Computed values

Calculations on Li2ZrN2 (P-3m1) with PBEsol yield a computed band gap of 1.70 eV.